Crystal; System; Theory; Remark; O 1s BE shift (initial state only) vs. mean O BE of the defect-free film [eV]; Initial-state oxygen 1s core-electron binding energy minus that of the same atom without the defect [eV]
amorphous In-Ga-O with In:Ga = 2:1; "O atom (bonded to 2 In and 1 Ga; 2.79 Å from the defect) at interstitial H (charge -1; as a hydroxyl; nearest metals Ga at 2.3 Å, Ga at 2.4 Å, In at 2.6 Å, In at 2.8 Å and Ga at 3.0 Å)"; DFT (r2SCAN); "not checked against measurements; a learned potential made the glass; it may ionize in a larger cell; metals trap two of the electrons, and in HSE06 such forms are almost never as stable as charge +1; includes a lasting rearrangement of the glass; without the cell's charged background, about 0.2 eV higher per unit of positive charge; with the core hole its sign may differ"; -0.81; -0.34
amorphous phase of In-Ga-Zn-O with 2:1:3 cation stoichiometry; "O atom (bonded to 2 In and 2 Zn; 3.14 Å from the defect) at an O vacancy holding one H (charge +1; as H on metal; the missing O was bonded to 1 Ga and 3 Zn; nearest metals Zn at 1.8 Å, Zn at 2.0 Å, Zn at 2.3 Å, Ga at 2.9 Å and Zn at 3.4 Å)"; DFT (r2SCAN); "not checked against measurements; a learned potential made the glass; without the cell's charged background, about 0.2 eV higher per unit of positive charge; with the core hole its sign may differ"; 0.17; 0.08
amorphous In-Zn oxide (In:Zn = 2:1); "O atom (bonded to 2 In and 2 Zn; 3.52 Å from the defect) at an O vacancy holding one H (charge +1; as H on metal; the missing O was bonded to 3 In and 1 Zn; nearest metals In at 2.0 Å, Zn at 2.2 Å, In at 2.2 Å, In at 2.7 Å and Zn at 3.3 Å)"; DFT (r2SCAN); "not checked against measurements; a learned potential made the glass; without the cell's charged background, about 0.2 eV higher per unit of positive charge; with the core hole its sign may differ"; 0.23; 0.12
amorphous In-Ga-Zn oxide (In:Ga:Zn = 1:4:1); "O atom (bonded to 2 Ga and 2 Zn; 3.41 Å from the defect) at interstitial H (charge +1; as a hydroxyl; nearest metals Ga at 2.4 Å, Ga at 2.4 Å, Zn at 2.4 Å, Ga at 2.8 Å and Zn at 3.1 Å)"; DFT (r2SCAN); "not checked against measurements; a learned potential made the glass; without the cell's charged background, about 0.2 eV higher per unit of positive charge; with the core hole its sign may differ"; 0.52; 0.17
amorphous In-Zn oxide (In:Zn = 1:2); "O atom (bonded to 1 In and 4 Zn; 3.00 Å from the defect) at interstitial H (charge -1; as H on metal; nearest metals Zn at 1.9 Å, In at 1.9 Å, Zn at 1.9 Å, Zn at 3.2 Å and Zn at 3.2 Å)"; DFT (r2SCAN); "not checked against measurements; a learned potential made the glass; usually not the lowest form at this charge; includes a lasting rearrangement of the glass; without the cell's charged background, about 0.2 eV higher per unit of positive charge; with the core hole its sign may differ"; -0.02; -0.13
amorphous Ga-Zn-O with Ga:Zn = 5:1; "O atom (bonded to 2 Ga and 1 Zn; 3.56 Å from the defect) at an O vacancy (charge 0; the missing O was bonded to 3 Ga; nearest metals Ga at 1.6 Å, Ga at 1.7 Å, Ga at 2.1 Å, Zn at 2.8 Å and Ga at 3.0 Å)"; DFT (r2SCAN); "not checked against measurements; a learned potential made the glass; with the core hole its sign may differ"; 0.34; -0.01
amorphous In-Ga-O with In:Ga = 1:5; "O atom (bonded to 1 In and 2 Ga; 3.73 Å from the defect) at an O vacancy with one H 2.2 Å away (charge -1; as H on metal; the missing O was bonded to 3 Ga; the metals nearest to the vacant site are Ga at 1.5 Å, Ga at 1.6 Å, Ga at 2.2 Å, In at 3.2 Å and Ga at 3.4 Å)"; DFT (r2SCAN); "not checked against measurements; a learned potential made the glass; metals trap two of the electrons, and in HSE06 such forms are almost never as stable as charge +1; without the cell's charged background, about 0.2 eV higher per unit of positive charge; with the core hole its sign may differ"; 0.30; -0.02
amorphous In-Ga-O with In:Ga = 1:2; "O atom (bonded to 3 Ga; 3.90 Å from the defect) at interstitial H (charge -1; as a hydroxyl; nearest metals Ga at 2.4 Å, In at 2.7 Å, Ga at 2.8 Å, Ga at 3.1 Å and Ga at 3.2 Å)"; DFT (r2SCAN); "not checked against measurements; a learned potential made the glass; metals trap two of the electrons, and in HSE06 such forms are almost never as stable as charge +1; includes a lasting rearrangement of the glass; without the cell's charged background, about 0.2 eV higher per unit of positive charge; with the core hole its sign may differ"; -0.20; -0.07
amorphous phase of In-Ga-Zn-O with 2:3:1 cation stoichiometry; "O atom (bonded to 1 In and 2 Ga; 3.94 Å from the defect) at an O vacancy with one H 6.0 Å away (charge -1; as H on metal; the missing O was bonded to 1 In and 2 Ga; the metals nearest to the vacant site are In at 2.0 Å, Zn at 2.3 Å, Ga at 2.5 Å, Ga at 3.0 Å and In at 3.1 Å)"; DFT (r2SCAN); "not checked against measurements; a learned potential made the glass; it may ionize in a larger cell; metals trap two of the electrons, and in HSE06 such forms are almost never as stable as charge +1; without the cell's charged background, about 0.2 eV higher per unit of positive charge; with the core hole its sign may differ"; 0.17; -0.14
amorphous phase of In-Ga-Zn-O with 1:3:2 cation stoichiometry; "O atom (bonded to 2 Ga and 1 Zn; 2.60 Å from the defect) at an O vacancy with one H 2.5 Å away (charge -1; as H on metal; the missing O was bonded to 2 In, 1 Ga and 1 Zn; the metals nearest to the vacant site are In at 1.8 Å, In at 1.9 Å, Ga at 2.3 Å, Zn at 2.5 Å and Zn at 3.7 Å)"; DFT (r2SCAN); "not checked against measurements; a learned potential made the glass; metals trap two of the electrons, and in HSE06 such forms are almost never as stable as charge +1; without the cell's charged background, about 0.2 eV higher per unit of positive charge; with the core hole its sign may differ"; -0.02; 0.31
amorphous In-Ga-O with In:Ga = 3:1; "O atom (bonded to 4 In; 2.90 Å from the defect) at an O vacancy holding two H (charge +2; as one H on metal and a hydroxyl; the missing O was bonded to 4 In; nearest metals In at 2.2 Å, In at 2.2 Å, In at 2.2 Å, In at 2.7 Å and In at 3.8 Å)"; DFT (r2SCAN); "not checked against measurements; a learned potential made the glass; without the cell's charged background, about 0.2 eV higher per unit of positive charge; with the core hole its sign may differ"; 0.43; 0.14
amorphous In-Zn oxide (In:Zn = 1:3); "O atom (bonded to 1 In and 2 Zn; to 1 In and 3 Zn without the defect; 1.47 Å from the defect) at interstitial H (charge +1; as a hydroxyl; nearest metals Zn at 2.4 Å, Zn at 2.4 Å, Zn at 2.5 Å, Zn at 2.5 Å and In at 3.0 Å)"; DFT (r2SCAN); "not checked against measurements; a learned potential made the glass; includes a lasting rearrangement of the glass; without the cell's charged background, about 0.2 eV higher per unit of positive charge; with the core hole its sign may differ"; -0.30; 0.13
amorphous In-Ga-O with In:Ga = 1:1; "O atom (bonded to 2 In and 1 Ga; 2.76 Å from the defect) at interstitial H (charge -1; as H on metal; nearest metals Ga at 1.5 Å, Ga at 1.7 Å, Ga at 2.9 Å, In at 3.0 Å and In at 3.3 Å)"; DFT (r2SCAN); "not checked against measurements; a learned potential made the glass; usually not the lowest form at this charge; without the cell's charged background, about 0.2 eV higher per unit of positive charge; with the core hole its sign may differ"; -0.41; 0.05
am-Ga₂O₃; "O atom (bonded to 3 Ga; 2.95 Å from the defect) at interstitial H (charge +1; as a hydroxyl; nearest metals Ga at 2.4 Å, Ga at 2.4 Å, Ga at 2.6 Å, Ga at 2.7 Å and Ga at 3.4 Å)"; DFT (r2SCAN); "not checked against measurements; a learned potential made the glass; without the cell's charged background, about 0.2 eV higher per unit of positive charge; with the core hole its sign may differ"; 0.33; 0.13
amorphous Ga-Zn-O with Ga:Zn = 1:5; "O atom (bonded to 1 Ga and 2 Zn; to 1 Ga and 3 Zn without the defect; 2.81 Å from the defect) at an O vacancy holding one H (charge +1; as H on metal; the missing O was bonded to 1 Ga and 2 Zn; nearest metals Zn at 1.7 Å, Zn at 1.8 Å, Ga at 2.9 Å, Zn at 3.0 Å and Zn at 3.5 Å)"; DFT (r2SCAN); "not checked against measurements; a learned potential made the glass; without the cell's charged background, about 0.2 eV higher per unit of positive charge; with the core hole its sign may differ"; -0.09; -0.33
amorphous Ga-Zn-O with Ga:Zn = 2:1; "O atom (bonded to 3 Ga; 2.68 Å from the defect) at an O vacancy holding one H (charge +1; as H on metal; the missing O was bonded to 2 Ga and 1 Zn; nearest metals Zn at 1.7 Å, Ga at 1.8 Å, Ga at 3.1 Å, Ga at 3.3 Å and Ga at 3.3 Å)"; DFT (r2SCAN); "not checked against measurements; a learned potential made the glass; without the cell's charged background, about 0.2 eV higher per unit of positive charge; with the core hole its sign may differ"; 0.45; 0.02